Computed values

When a surface N atom (bonded to 2 Si, and to C of the adsorbate; 0.2 Å below the adsorbate-free surface's top heavy atom) beside reacted hexafluorobutadiene (split into C2F3 (on N and Si), C2F2 (on N and Si) and F (on Si)) on beta-Si3N4 (0001) (clean surface) (coverage = 0.67/nm2) is calculated with r2SCAN on r2SCAN+rVV10 geometries (remark: the surface is metastable, as it has a lower form; other products may be lower; less sure, as electrons probably drifted into a level that the hole pulls down), the Bader charge of N (with the core hole, counting its charge) is -1.50 e. We ran HSE06 on interstitial H in a non-crystalline In-Ga-Sn mixed oxide (In:Ga:Sn = 4:1:1 by moles of metal) (model 4 (155 atoms/cell)) (remark: a learned potential made the glass; not checked against measurements; the RPA puts such levels lower in energy) and found that its transition level below conduction band (+1/-1, between each charge's most stable site, counting only the hydride at -1) is -1.30 eV and its transition level below conduction band (+1/-1, between each charge's most stable site) is -1.08 eV. When BMe3 adsorbed on Si(111), with one H on each top Si atom (non-dissociative adsorption, θ = 0.87 nm⁻²) is calculated with ωB97M-V//r2SCAN+rVV10 (remark: not checked against measurements), the adsorption energy (negative if bound) is -0.31 eV. When a surface Al atom (bonded to 3 O, and to C of the adsorbate; 0.4 Å above the adsorbate-free surface's top heavy atom) beside intact adsorbed AlMeCl2 on bare α-Al2O3(0001) (coverage 0.73 per nm²) is calculated with PBEsol ΔSCF on r2SCAN+rVV10 geometries (remark: its lab check passed, but had no case like this), the core-level Al 2p3/2 binding-energy shift (relative to the substrate's own line) is 0.44 eV. When Be on B's site next to Be on B's site in h-BN (P63/mmc) (at the measured lattice, charge -1, spin 1/2, about C2 symmetry) is calculated with DD-PBE0 on HSE06 geometries, the net spin on all the B atoms is 0.02 electrons, the net spin on all the Be atoms is 0.04 electrons and the net spin on all the N atoms is 0.94 electrons. We ran r2SCAN on the V_Al–P complex in CoAl (Pm-3m, #221) (P coordinated by 8 Co and 6 Al) (remark: run without spin, though r2SCAN would give the crystal moments; rough, from a coarse k-mesh) and found that its relaxation volume is -2.6 Å³. We ran PBEsol on HSE06 geometries on a Fe dopant on a Si site (Fe_Si) in zinc blende Si0.5Ge0.5 (F-43m, #216) (an ordered alloy, charge -1, spin 5/2, about Td symmetry, nucleus: Ge with 4 Si at 2.39 to 2.40 Å, 6.06 Å from the atom with the most spin, mean of 12 alike) (remark: the ground state is unsure; the isotropic part lacks core polarization) and found that its isotropic ⁷³Ge hyperfine coupling a is -1.48 MHz and its axial ⁷³Ge hyperfine coupling b (A∥ = a + 2b) is -0.25 MHz. When the pre-reaction complex of the gas-phase ligand exchange GeH3Cl + AlH3 → GeH4 + AlH2Cl (total electron spin 0) is calculated with ωB97X-D3(BJ), the Al-Cl distance (bond that the reaction forms) is 2.48 Å and the Al-Cl Mayer bond order (bond that the reaction forms) is 0.38. We ran HSE06 on the vacancy–S complex (Va_Ga–S_N) in wurtzite GaN (spin magnetic moments of 3 and 2 μB in charge states +1 and 0, respectively, metastable in charge state 0) (remark: the spin is unsure; such energies were too low in their lab check) and found that its vertical emission energy if radiative (electron capture at charge +1) is 1.48 eV, its vertical photoionization energy (electron release from charge 0) is 2.66 eV, its vertical emission energy if radiative (hole capture at charge 0) is 0.56 eV and its vertical photoionization energy (hole release from charge +1) is 1.73 eV. We ran HSE06 on r2SCAN geometries on an O atom (bonded to 3 In and 1 Ga; 3.40 Å from the defect) at interstitial H (charge -1; as a hydroxyl; nearest metals In at 2.6 Å, In at 2.6 Å, In at 2.6 Å, Ga at 2.8 Å and In at 2.9 Å) in amorphous indium gallium oxide with an atomic In:Ga ratio of 2:1 (remark: such values missed their lab check; a learned potential made the glass; it may ionize in a larger cell; metals trap two of the electrons, and in HSE06 such forms are almost never as stable as charge +1) and found that its quadrupole coupling C_Q of ¹⁷O is -1.86 MHz. We ran harmonic transition-state theory on RPBE//rev-vdW-DF2 on the reaction AlCl3* → AlCl2* + Cl* on Al-terminated RuAl(100) precovered with 1.9 dmbd per nm² (1.61 nm² cell, dmbd: 2,3-dimethylbutadiene) (remark: the saddle has no imaginary mode on a rigid slab; the layer rearranges into a higher form than its reference, and a lower one may exist; may be too fast, as any rise to the separated fragments isn't counted) and found that its log10 of the forward rate constant in s⁻¹ (200 °C) is 0.3, its log10 of the forward rate constant in s⁻¹ (300 °C) is 2.5, its log10 of the forward rate constant in s⁻¹ (400 °C) is 4.0 and its log10 of the reaction probability per collision from the gas (300 °C, if the layer doesn't block it) is -5.3. When a surface Zr atom (bonded to 6 O, and to O of the adsorbate; 1.1 Å below the adsorbate-free surface's top heavy atom) beside reacted acetic acid (split into C2H3O2 (on Zr) and H (on O)) on hydroxylated monoclinic ZrO2(001) surface (7.5 bridging OH/nm²) (coverage = 0.93/nm2) is calculated with r2SCAN ΔSCF on r2SCAN+rVV10 geometries (remark: its lab check passed, but had no case like this; other products may be lower; less sure for a transition metal in a compound), the core-level Zr 3d5/2 binding-energy shift (relative to the substrate's own line) is 0.34 eV, the initial-state part of the Zr 3d5/2 shift (relative to the substrate's own line) is 0.15 eV and the final-state (screening) part of the Zr 3d5/2 shift (relative to the substrate's own line) is 0.19 eV. We ran PBEsol ΔSCF on r2SCAN+rVV10 geometries on an Al atom (in CH3AlCl2; bonded to C and 2 Cl, and to 2 Si and 2 Ti of the surface) of reacted AlMeCl2 (inserted into a surface bond) on bare (001) surface of C54-TiSi2 (coverage = 0.64/nm2) (remark: its lab check passed, but had no case like this; the thin slab distorts; the surface is metastable, as it has a lower form; its calibration, in a metal, may not carry over; other products may be lower) and found that its core-level Al 2p3/2 binding energy (from the Fermi level, calibrated to one measured line) is 74.04 eV. When an Ag dopant on a Ti site (Ag_Ti) in antiferrodistortive SrTiO3 (charge -1, spin 1, about C1 symmetry, nucleus: Sr with 12 O at 2.60 to 2.98 Å, 3.37 Å from the atom with the most spin, mean of 4 alike) is calculated with PBEsol on HSE06 geometries (remark: some of the distortion may be the host's own; the isotropic part lacks core polarization), the isotropic ⁸⁷Sr hyperfine coupling a is 0.56 MHz and the axial ⁸⁷Sr hyperfine coupling b (A∥ = a + 2b) is -0.03 MHz. We ran r2SCAN+rVV10 on the reaction Si-O + H2 → Si-H + H-O of one molecule with one Si-O bond in amorphous SiO2 (low density) (precursor state, intact molecule beside a representative 1.61 Å bond in a 146° Si–O–Si bridge, target Si bound to 4 O, departing O to 2 Si) (remark: the glass is a bond-switching model) and found that its Bader charge of the attacked Si is 3.26 e, its Bader charge of the leaving O is -1.63 e, its Bader charge of the molecule's attacking H is 0.00 e and its Bader charge of the transferred H is 0.00 e. When the reaction Hf(HBr)N* → HfN* + HBr* on Hf/N-terminated HfN(100) is calculated with optB88-vdW//rev-vdW-DF2 (remark: the same calculation in rev-vdW-DF2 missed its lab check; freeing the products takes more than this barrier; a reactant or product has no intact minimum; further bonds break past the saddle), the activation barrier from the adsorbed reactant is 0.21 eV. When a free-standing 1.77 nm thick (111) film of CoSi (P213) (28 atomic layers, unlike faces with the top one Co-terminated and cut 0.71 Å above the next Si layer, 300 K, current along [10-1], by projection on atomic spheres) is calculated with r2SCAN (remark: magnetic here, unlike the bulk, perhaps spuriously; functionals differ widely on its moments), the share of the ballistic conductance (layer 19 from the top, Co) is 12.3 %, the share of the ballistic conductance (layer 20 from the top, Si) is 0.3 %, the share of the ballistic conductance (layer 21 from the top, Co) is 3.9 %, the share of the ballistic conductance (layer 22 from the top, Si) is 0.9 %, the share of the ballistic conductance (layer 23 from the top, Co) is 12.0 % and the share of the ballistic conductance (layer 24 from the top, Si) is 0.7 %. We ran harmonic transition-state theory on r2SCAN+rVV10//rev-vdW-DF2 on the reaction Ir(MeCp)(cod)* → Ir(MeCp)* + cod* on Ir(111) precovered with 3.7 NH per nm² (1.61 nm² cell, cod: 1,5-cyclooctadiene) (remark: the same calculation in rev-vdW-DF2 missed its lab check on clean surfaces' barriers; the layer has a lower arrangement that the search missed; the layer rearranges into a higher form than its reference, and a lower one may exist; the search may have missed a lower arrangement of the layer; the path may rise further; only an estimate, as no saddle converged; may be too fast, as any rise to the separated fragments isn't counted) and found that its log10 of the forward rate constant in s⁻¹ (200 °C) is -14.3, its log10 of the forward rate constant in s⁻¹ (300 °C) is -9.3, its log10 of the forward rate constant in s⁻¹ (400 °C) is -5.8 and its log10 of the reaction probability per collision from the gas (300 °C, if the layer doesn't block it) is -16.1. When the O self-interstitial (O_i) in monoclinic Ga2O3 (spin magnetic moments of 1 and 0 μB in charge states +1 and 0, respectively) is calculated with HISS (remark: the host also self-traps holes; from an extrapolated curve; such barriers missed their lab check, and real ones can be far lower), the classical capture barrier from the configuration-coordinate curves (hole capture at charge 0) is 0.02 eV. We ran transition-state theory with Eckart tunneling on ωB97M-V//ωB97X-D3(BJ) on the gas-phase proton-transfer reaction SiH2INH2 + NH3 → SiH2(NH2)2 + HI (remark: this method missed its lab check on rates; a lower saddle may exist) and found that its log10 of the rate constant in cm³ molecule⁻¹ s⁻¹ (100 °C, high-pressure limit) is -19.2, its log10 of the rate constant in cm³ molecule⁻¹ s⁻¹ (200 °C, high-pressure limit) is -18.1, its log10 of the rate constant in cm³ molecule⁻¹ s⁻¹ (300 °C, high-pressure limit) is -17.3 and its log10 of the rate constant in cm³ molecule⁻¹ s⁻¹ (400 °C, high-pressure limit) is -16.7. When single Re atom on unsupported 1H-phase MoSe2 monolayer with one substitutional O at an upper-face Se site is calculated with r2SCAN+rVV10 (remark: not checked against measurements; a trap on the path costs more to leave; leaving the opening costs more), the barrier to pass through the sheet from where it lands (from above) is 0.23 eV and the barrier to pass through the sheet from where it lands (from below) is 1.78 eV. We ran LAK ΔSCF on r2SCAN geometries on an In atom (neighbours O at 2.03, 2.05, 2.05 and 2.10 Å; nearest metal Zn at 2.95 Å) in amorphous indium zinc oxide with an atomic In:Zn ratio of 1:5 (undefected host, quenched structure no. 6) (remark: not checked against measurements; a learned potential made the glass) and found that its core-level In 3d binding-energy shift (relative to its element's mean in the defect-free film) is 0.34 eV. We ran CCSD(T)//ωB97X-D3(BJ) on the gas-phase dissociative electron attachment e⁻ + SnCl2(NHMe2) → SnCl2⁻ + HNMe2 (remark: not checked against measurements) and found that its thermochemical threshold energy at 0 K is -0.38 eV. When substitutional F at the O site in amorphous InGaZnO4 (mean over 6 sites with 1 In + 1 Ga + 1 Zn around the replaced O) is calculated with HSE06 (remark: a learned potential made the glass; not checked against measurements; some of the neutral vacancies are shallow in r2SCAN, and may ionise in a larger cell), the Fermi level, counted upwards from the conduction band minimum, at which the ion takes two electrons and parts into a neutral O vacancy and a distant ion (charge +1) is 0.61 eV. When the aqueous reaction H2O + Si(OH)2(OSiH3)(CH2CH2CF3) → SiH3(OH) + Si(OH)3(CH2CH2CF3) (undissociated molecules at 1 mol/L in pure water, no explicit solvent) is calculated with LC-ωPBE-D3(BJ)/SMD//B3LYP-D4 (remark: checked against only a few measurements), the Gibbs energy of reaction at 25 °C is 9.8 kJ/mol. When the aqueous scission of the silicon–germanium bond in Si(OH)3-GeH3 (a molecular model for SiGe) by HF in the presence of H3O⁺ (microsolvated by 3 additional H2O, c(preassociated etchant) = 1 mol/L, associative path) is calculated with ωB97M-V/C-PCM//B3LYP-D4 (remark: this method missed its lab check; in ωB97M-V/SMD it lies below a neighboring minimum, so is no barrier from that side), the Gibbs energy of the third transition state relative to the separated reactants (2 H transfers, 25 °C) is 78.3 kJ/mol. We ran ωB97M-V/SMD//B3LYP-D4 with no outer waters on [Au(C2H8N2)(OH)(H2O)]²⁺(aq) (square planar, singlet, ligand bound by 2 amine N; ligand, in any protonation state: ethylenediamine) and found that its intrinsic atomic orbital charge on Au is 1.43 e, its intrinsic atomic orbital charge on the ethylenediamine ligand is 0.84 e, its intrinsic atomic orbital charge on the water ligand is 0.24 e, its intrinsic atomic orbital charge on the hydroxide ligand is -0.51 e and its intrinsic atomic orbital charge on the most positive H is 0.466 e. We ran r2SCAN on an O atom (bonded to 1 In and 2 Ga; 2.98 Å from the defect) at an O vacancy (charge 0; the missing O was bonded to 1 In, 1 Ga and 1 Zn; nearest metals Ga at 1.5 Å, In at 1.6 Å, Zn at 2.2 Å, Ga at 3.3 Å and Ga at 3.6 Å) in amorphous phase of In-Ga-Zn-O with 1:4:1 cation stoichiometry (remark: such values missed their lab check; a learned potential made the glass) and found that its quadrupole coupling C_Q of ¹⁷O is 5.38 MHz and its field-gradient asymmetry η is 0.47. When interstitial O near the interface of SiO2 on 4H-SiC(1-100) (0.1 Å into the amorphous SiO2 from interface 2, bonded to 1 C + 2 Si at charge +2, bonded to 2 Si at charge -2) is calculated with HSE06 (remark: one site in one model; its rebonding leaves an atom further out short of a bond; its depth differs with its charge; this method missed its lab check; includes rebonding), the mass-weighted displacement ΔQ between the charge states (0/-2) is 24.4 amu^½ Å. We ran RPBE//rev-vdW-DF2 on HCHO adsorbed on (0001)-oriented ruthenium after prior adsorption of 1.9 C₅H₅ groups per nm² (slab area 1.59 × 10⁻¹⁴ cm² per cell) (remark: the same calculation in rev-vdW-DF2 missed its lab check on clean surfaces; the clean surface's cell may differ in width) and found that its change in adsorption energy from the clean surface (positive if weaker) is 0.13 eV. We ran r2SCAN ΔSCF on r2SCAN+rVV10 geometries on a surface Cu atom (bonded to 9 Cu, and to Si of the adsorbate; level with the adsorbate-free surface's top heavy atom) beside intact adsorbed SiCl3 on bare Cu(111) (coverage 1.14 per nm²) (remark: its lab check passed, but had no case like this) and found that its core-level Cu 2p3/2 binding energy (from the Fermi level, calibrated to one measured line) is 933.23 eV, its core-level Cu 2p3/2 binding-energy shift (relative to the substrate's own line) is 0.43 eV, its initial-state part of the Cu 2p3/2 shift (relative to the substrate's own line) is 0.61 eV and its final-state (screening) part of the Cu 2p3/2 shift (relative to the substrate's own line) is -0.18 eV. We ran r2SCAN on Ti at the Ir(111)/α-Al2O3(0001) coincidence interface with Al-terminated α-Al2O3 (most compressed Ir site, solute density 1/0.77 nm⁻², coincidence cell 3:1, twist 30°, ε(Al2O3) = -1.1%, -1.1%) (remark: not checked against measurements; an idealized interface, with no sites tried inside the Al2O3; the cell's two interfaces act on each other across the thin layer) and found that its segregation energy from a substitutional site in bulk Ir (negative if bound) is -0.57 eV.